When Pt2Mo-type VNi2 (Immm) ((001) plane strained biaxially by -0.8%) is calculated with PET-OMAD-S (machine-learned potential), the lowest ω_opt(Γ) (< 0 if imaginary) is 193.7 cm-1.
We ran mBEEF on MgCdS2 (R3m) ((0001) plane strained biaxially by +1.5%) and found that its ΔE vs. the undeformed cell is 3.127 meV atom⁻¹ and its mean biaxial stress (tension positive) is 1.639 GPa.